Simulation summary

KPt2In6Ga3 (space group P6/mmm) by r²SCAN => formation energy -0.42 eV atom⁻¹
Li2LaSb (space group Fm-3m) by PBE => computed bandgap 0.00 eV
Lu3Mg3RhPd2 (space group P-62m) by PBE => magnetic moment per atom 0.00 Bohr magnetons per atom
Sr3TiNb2O10 (space group Cmcm) by r²SCAN => atomic volume 13.2 Å³ per atom
GeS (space group Cmcm) by r2SCAN+D4 => crystal density 3.59 g cm⁻³, E_hull (compound itself excluded from the hull) 27 meV per atom [measured: GeS (amorphous): density 3.31 g/cm³ (freshly precipitated powder)]
Li2MgGa (space group F-43m) by r²SCAN => crystal density 2.62 g cm⁻³, E_hull (compound itself excluded from the hull) 6 meV per atom, atomisation energy per atom 2.18 eV atom⁻¹, N(EF) 0.28 per eV per atom
Li2Mg4Hf9N14 (space group P-3m1) by r2SCAN+rVV10, from the optical spectrum => plasma frequency of the conduction electrons 1.29 eV
TeBr2Cl2 (space group I-42m) by r2SCAN+rVV10 => computed Kane energy EP of the lowest direct interband transition 1.29 eV
RbPt3B (space group P6/mmm) by r2SCAN, from the optical spectrum => plasma frequency of the conduction electrons 4.53 eV
Ta(TeO3)2Cl (space group P-1) by DD-r2SCANH with spin-orbit coupling => excess of the smallest direct bandgap over the fundamental bandgap at the DD-r2SCANH level 0.00 eV
RbLiF2 (space group I-42d) by r²SCAN => magnetic moment per atom 0.00 Bohr magnetons per atom
K4Ta4Si3O18 (space group P-43m) by HSE06 => computed bandgap 5.29 eV